silicon(IV) oxide in P3₁21 (α-quartz structure, (101̄1)[1̄21̄0] shear, all other stress components relaxed) was studied in r2SCAN (remark: this method missed its lab check; the functionals may not fail in the same way; the indices depend on the axes' setting, which may be turned 180° about c from the usual one), where its ideal shear strength (first maximum of the true stress) equals 19.4 GPa and its τ_ideal/G equals 0.336.
Within LAK on r2SCAN geometries, an O atom (bonded to 3 Ga and 1 Zn; to 2 Ga and 1 Zn without the defect; 3.16 Å from the defect) at an O vacancy holding one H (charge +1; as H on metal; the missing O was bonded to 1 In and 2 Ga; nearest metals Ga at 1.8 Å, In at 2.1 Å, Ga at 2.8 Å, Ga at 3.2 Å and Ga at 3.2 Å) in In-Ga-Zn oxide (amorphous, 1:3:2 metal atomic ratio) (remark: such values missed their lab check; a learned potential made the glass; the sign means little, as η is near 1) is found to have a nuclear quadrupole coupling constant C_Q of ¹⁷O of -3.65 MHz.
Within rev-vdW-DF2, the band of the wag of OH2 bonded to Hf (mixed with the rock of OH2 bonded to Hf; bend of OH bonded to two Hf; the lower in wavenumber of 2 such; one mode per cell) on hydroxylated m-HfO₂(1̄11) with 2.3 terminal OH, 2.3 bridging OH and 2.3 adsorbed H₂O per nm² (cell area 1.3 nm²) (remark: not checked against measurements) is found to have a per-cell infrared absorption intensity for light polarized normal to the surface of 100 km/mol.
Within transition-state theory on rev-vdW-DF2//r2SCAN+rVV10, the reaction MoO2Br2 → MoO2Br* + Br* at a full inhibitor layer of bis(dimethylamino)dimethylsilane (bound by SiMe2(NMe2)2 → SiC6H17N2* + ½ H2; 2.0 per nm²) on clean molybdenum (110) surface (lateral cell area 1.54 nm², under 10 Pa of gas) (remark: not checked against measurements; from a constrained structure, not a true saddle; the adsorbed precursor is ionized, so this holds only at about one per cell; the inhibitors move aside, over an unknown barrier; the rate leaves out the wait in a deeper state, so may be far too fast; the top may be a constrained point on the way into the layer; with estimated vibrations) is found to have an Arrhenius activation energy for reaction from the adsorbed state (400 °C) of 0.37 eV and a log10 of the rate constant from the adsorbed state in s⁻¹ at 400 °C of 9.6.
cleavage of adsorbed cyclo[CH(SiI₂)CHCHCHCH] into adsorbed cyclopentadienyl and adsorbed SiI₂ on the mixed Co/Si-terminated CoSi(100) surface was studied in harmonic transition-state theory on rev-vdW-DF2 (remark: this method missed its lab check on barriers; the barrier may be far too high, as the path may not begin at the reactant's lowest pose), where its log10 of the backward rate constant in site⁻¹ s⁻¹ at 300 °C and unit coverages equals 4.3.
Within r2SCAN-D4//ωB97X-D3(BJ), the gas-phase ion-pair formation e⁻ + PH2(OtBu) → PH2⁻ + OtBu⁺ (rearranged) + e⁻ (remark: not checked against measurements) is found to have a 0 K thermochemical threshold energy of 7.87 eV.
Al on Y's site paired with one Y vacancy in Al3Y in P63/mmc was studied in PBEsol (remark: the same calculation in r2SCAN missed its lab check on diffusion in compounds), where its Em in the basal plane equals 3.05 eV, its activation energy for diffusion in the basal plane (formation + migration), stoichiometric crystal at 300 °C equals 6.42 eV, its migration energy along the c axis equals 2.90 eV and its activation energy for diffusion along c (formation + migration), stoichiometric crystal at 300 °C equals 6.27 eV.
the gas-phase dissociative electron attachment e⁻ + MoCl3(OEt) → MoCl2(OEt) + Cl⁻ was studied in r2SCAN-D4//ωB97X-D3(BJ) (remark: not checked against measurements), where its 0 K thermochemical threshold energy equals 0.04 eV.
the gas-phase dissociative electron attachment e⁻ + ZrCl2(OMe) → ZrCl(OMe)⁻ + Cl was studied in ωB97M-V//ωB97X-D3(BJ) (remark: not checked against measurements), where its 0 K thermochemical threshold energy equals 4.29 eV.
Within ωB97X-D3(BJ), gas-phase ligand exchange between SiHCl₃ and AlI₃ to form SiCl₃I and AlHI₂ is found to have an entropy of the singlet transition state relative to the separated reactants at 298 K and 1 bar of -174.6 J/(mol K) and a zero-point energy of the singlet transition state relative to the separated reactants of 1.9 kJ/mol.
Within r2SCAN ΔSCF on r2SCAN+rVV10 geometries, a C atom (in CO; bonded to O, and to Ru of the surface) of reacted COS (split into CO (on Ru) and S (on Ru)) on adsorbate-free Ru(0001) (adsorbate coverage of 0.99 per nm²) (remark: its lab check passed, but had no case like this; other products may be lower) is found to have a BE(C 1s) relative to the Fermi edge with single-line experimental calibration of 285.59 eV.
Within DD-RSH-CAM, substitutional Mn on the Mg site in magnesium monoxide (remark: this charge state isn't settled) is found to have a closest manganese–oxygen distance, charge state +3 of 1.91 Å, a Mn off-site displacement, q = +3 of 0.01 Å, a closest manganese–oxygen distance, charge state +2 of 1.92 Å, a Mn off-site displacement, q = +2 of 0.00 Å, a closest manganese–oxygen distance, charge state +1 of 1.93 Å and a Mn off-site displacement, q = +1 of 0.00 Å.
The etch step *GaCl + *N + HF(g) + HF(g) → *GaCl-F + *N-H + HF(g) (HF splitting its H-F bond over GaCl and N, with a second HF as the proton's relay) on GaN(0001), with three Cl for every four top Ga atoms (N site with initial N–Ga bond lengths of 1.93, 1.94, 1.95 and 1.98 Å, cell area 1.05 nm²) was studied in ωB97M-V//r2SCAN+rVV10 (remark: not checked against measurements; other bonds change too; the polar slab has an unscreened field), where its ΔEco-ads of the two molecules prior to reaction (negative means binding) equals -0.97 eV and its lowest reaction energy found among the sites, separated reactants to separated products equals 0.40 eV.
the MoF₅ + SiI₃ → MoF₄ + SiFI₃ reaction with all species adsorbed on Si-terminated Mo₃Si(110) was studied in r2SCAN+rVV10//rev-vdW-DF2 (remark: the same calculation in rev-vdW-DF2 missed its lab check), where its barrier height from the separately adsorbed reactants equals 1.22 eV.
Within RPBE//rev-vdW-DF2, CCHCHC(a) → 2 CHC(a) over Ni(111) (remark: not checked against measurements) is found to have a ΔEr (each adsorbed species calculated separately) of 0.37 eV.
wurtzite GaN with Be on 4.17% of the cation sites and Ti on 4.17% of the cation sites (stress-free, one quasi-random Ga44Be2Ti2N48 cell) was studied in HSE06 (remark: this method missed its lab check), where its calculated VBM–CBM gap (counting any defect levels) equals 3.39 eV.
Within HSE06 on r2SCAN geometries, F-43m 3C-SiC with Al impurities filling 3.12% of the C sites (N_Al = 1.5×10²¹ cm⁻³) (non-SOC calculation, ordered array of neutral impurities, host at its undoped r2SCAN lattice constants) (remark: not checked against measurements) is found to have a doping-induced energy shift of the lowest sublevel of the split minority-spin conduction band minimum of -0.085 eV, a minority-spin spectral weight of the lowest CBM sublevel of 30 %, a shift of the second-lowest minority-spin CBM-derived level upon doping of 0.092 eV and a spectral weight of the second-lowest minority-spin level derived from the conduction-band edge of 66 %.
the gas-phase DI channel e⁻ + ZnBrI → 2e⁻ + ZnBr⁺ + I was studied in CCSD(T)//ωB97X-D3(BJ) (remark: not checked against measurements), where its 0 K thermochemical threshold energy equals 11.90 eV.
a free pair of neutral calcium and gold atoms (lowest-energy electronic solution found, vs. two non-interacting atoms) was studied in scalar-relativistic MP2 (remark: not checked against measurements), where its E_int at R = 1.1 Å equals 101.1 eV, its E_int at R = 1.2 Å equals 65.37 eV, its E_int at R = 1.3 Å equals 42.37 eV, its E_int at R = 1.4 Å equals 27.45 eV, its E_int at R = 1.5 Å equals 17.74 eV and its E_int at R = 1.6 Å equals 11.13 eV.
Within HSE06 on r2SCAN geometries, an In atom (bonded to 5 O; 3.37 Å from the defect) at interstitial H (charge +1; as a hydroxyl; nearest metals Zn at 2.4 Å, In at 2.5 Å, In at 2.8 Å, In at 3.0 Å and In at 3.1 Å) in In-Ga-Zn oxide (amorphous, 5:1:3 metal atomic ratio) (remark: such values missed their lab check, which had only other elements; a learned potential made the glass) is found to have a ¹¹⁵In NMR quadrupolar coupling parameter C_Q of 415 MHz.
Within r2SCAN, non-defect Zn-O bond near the interface of a-InGa₃Zn₂O₈ covered by a-Al₂O₃ (0.5 Å into the amorphous InGa3Zn2O8 from interface 2, total charge 0, reaction: Zn-O + H2 → Zn-H + H-O) (remark: one path at one site in one model; the H2 is bound to the site; not checked against measurements) is found to have an apparent reaction barrier measured from the isolated neutral site and gaseous H₂ of 1.16 eV and an EFS − E(site⁰) − E(H₂, gas) of 1.00 eV.
Within PW6B95-D3(BJ)//ωB97X-D3(BJ), the gas-phase reaction RuCp2 + SiH(OSiH3)3 → RuHCp + Si(OSiH3)3(cyclo[CHCHCHCHCH]) (second reactant: a molecular model of a hydride; surface modeled: silica) (remark: not checked against measurements) is found to have a ΔHTS (298 K, singlet, step 1 of 2, vs. separated reactants) of 126.0 kJ/mol.
CH₃ adsorbed on Si(100)-(2×1) with one OH and one H per dimer, all OH on the same side of the row (coverage 0.85 per nm², reacted: CH4 (with H from the surface, unbound)) was studied in HSE06-D3//r2SCAN+rVV10 (remark: not checked against measurements; other products may be lower), where its E_ads for reactive adsorption from the gas phase (negative if exothermic) equals -1.50 eV.
Within rev-vdW-DF2, the atomic C(ads) layer on ZrSi₂(021) (Si-term., c < a < b) (surface cell area 0.92 nm²) (remark: the surface itself rearranges) is found to have a WF at 8.7 per nm² of 4.53 eV, a Bader net charge per adsorbed species (mean) at 8.7/nm² of -2.32 e, a WF at 10.9 per nm² of 4.41 eV, a Bader net charge per adsorbed species (mean) at 10.9/nm² of -2.34 e, a WF at 12.0 per nm² of 4.78 eV and a Bader net charge per adsorbed species (mean) at 12.0/nm² of -2.29 e.
wurtzite AlN with Be on 16.7% of the cation sites and Zr on 16.7% of the cation sites (stress-free, one quasi-random Al32Be8Zr8N48 cell, single domain) was studied in LDA (remark: not checked against measurements), where its e33 equals 2.47 C/m2, its e31 equals -0.57 C/m2, its e15 equals -0.24 C/m2 and its piezoelectric modulus e31,f of a laterally clamped film equals -1.86 C/m2.
gaseous HfF(NMe2)2 (name: bis(dimethylamido)fluorohafnium) was studied in ωB97X-D3(BJ), where its stockholder (Hirshfeld) charge on Hf equals 0.59 e, its stockholder (Hirshfeld) charge on F equals -0.31 e, its q_Hirshfeld per NMe2 ligand equals -0.14 e, its net Hirshfeld spin population at the Hf site equals 0.94, its net Hirshfeld spin population at the F site equals 0.01 and its net Hirshfeld spin per N(CH3)2 fragment equals 0.02.
Within LDA, Zn/Ta co-substituted wurtzite GaN with cation-site fractions of 16.7% Zn and 8.33% Ta (zero pressure, one Ga₃₆Zn₈Ta₄N₄₈ SQS, single-domain state) (remark: the same calculation in r2SCAN+rVV10 missed its lab check) is found to have a d33 of 3.9 pm/V, a d31 of -1.8 pm/V, a d15 of -3.2 pm/V and a d33,f (clamped film, along c) of 2.74 pm/V.
A Zn atom (neighbours O at 1.97, 1.98 and 1.99 Å; H at 1.63 Å; nearest metal Zn at 2.87 Å; 1.63 Å from the defect) at interstitial H (charge -1; as H on metal; nearest metals Zn at 1.6 Å, Zn at 1.7 Å, Zn at 2.6 Å, Zn at 2.6 Å and Zn at 2.8 Å) in amorphous In-Zn-O with In:Zn = 1:3 was studied in HSE06 on r2SCAN geometries (remark: such values missed their lab check; a learned potential made the glass; usually not the lowest form at this charge; includes a lasting rearrangement of the glass), where its QCC C_Q for Zn-67 equals 16.1 MHz and its quadrupole asymmetry parameter η equals 0.43.
the aqueous cleavage of the Si-O bond of Si(CH3)3-OSiH3 (a cluster model of a low-k organosilicate) by water (helped by NH4⁺) (reactants plus 3 explicit H2O, etchant conc. 1 M, direct non-adduct route) was studied in ωB97M-V/SMD//B3LYP-D4 (remark: this method missed its lab check), where its Gibbs free energy of association of the separated reactants into the reactant complex at 25 °C equals 30.8 kJ/mol, its Gibbs energy of the transition state relative to the separated reactants (Si-O forms, Si-O breaks and H transfer, 25 °C) equals 120.0 kJ/mol and its ΔGPC relative to isolated reactants (T = 25 °C) equals 40.5 kJ/mol.
The reaction [C4H10O3Si]H* + MoCl5 → [C4H10O3Si]MoCl4* + HCl at a full inhibitor layer of butyltrihydroxysilane (bound by Si(nBu)(OH)3 + OH* → SiC4H11O3* + H2O; 3.6 per nm²), less one molecule per cell, on amorphous Al₂O₃ with 7.2 OH per 100 Å² of surface (lateral cell area 1.11 nm², under 10 Pa of gas) was studied in transition-state theory on HSE06-D3(BJ)//r2SCAN+rVV10 (remark: not checked against measurements; one patch of a glass that a learned potential made; the reference layer relaxed to a lower form; the slab has a lower form; with estimated vibrations), where its log10 of the net rate per site in s⁻¹ at 250 °C, for this reaction in the absence of competing ones equals 3.7, its log10 of the net rate per site in s⁻¹ at 400 °C, for this reaction in the absence of competing ones equals 3.4 and its log10 of the net rate per site in s⁻¹ at 550 °C, for this reaction in the absence of competing ones equals 2.8.
Within DD-RSH-CAM, F at an interstitial site in tritantalum pentanitride in Cmcm (remark: the guest may have taken a host atom's site) is found to have a closest fluorine–tantalum distance, charge state +3 of 2.14 Å and a closest fluorine–tantalum distance, charge state +1 of 2.14 Å.
Within r2SCAN with half a core hole, an O atom (neighbours Zn at 1.89 Å (which has 4 O), In at 2.04 Å (6 O), In at 2.04 Å (5 O)) in non-crystalline InGaZnO₄ formed by cooling at 3 kelvin per picosecond (sample 1, generated by quenching, no defect introduced, smeared by 1 eV, energy axis anchored to the peak position measured for ZnO) (remark: such values missed their lab check; a learned potential made the glass) is found to have an oxygen K-edge XAS onset (0.25 Mb cross-section threshold) of 531.51 eV, a centroid energy of the O K-edge absorption spectrum between 528 and 548 eV of 538.72 eV, a 1st peak energy in O K-XANES (of 3 peaks) of 534.3 eV, an absorption peak position E_peak at the O K edge (peak 2 of 3) of 536.9 eV and an oxygen K-edge NEXAFS peak position (3rd peak out of 3) of 539.1 eV.